Calculated properties

GeSi2C2Sn [Cm], (010) surface, 3.4 Å film by PBEsol => γ_surf 0.9 J m-2
tungsten mononitride(10-10) [No. 186], 10.1 Å slab by PBEsol (remark: doubtful: it includes the strain energy of another functional's geometry) => γ_surf 1.5 J m-2